Formula	Theory	Remark	Result
CuInSe₂(110)/BaSnO₃(110) stack	r2SCAN+rVV10	-	ideal work of separation 1.29 J/m2; shortest interfacial contact distance 2.21 Å; interface dipole 0.455 eV
film of Pd(111) on AlN(112̄0)	r2SCAN+rVV10 with HSE06 band edges	this method failed a lab check: a barrier's change between two metals on one substrate	electron Schottky barrier 3.41 eV; hole Schottky barrier 2.24 eV
Hf(0001)/monolayer GeSe junction	r2SCAN+rVV10	the sheet didn't stay whole	work of separation without relaxation 4.96 J/m2; interfacial spacing 2.15 Å; work function Φ of the contact 4.56 eV; vacuum level shift on adding the 2D layer 0.158 eV
P6/mmm SrPd5(10-10) on I41/a BaMoO4(101), fit 2	r2SCAN+rVV10	this method failed a lab check: work of separation	ideal work of separation 0.775 J/m2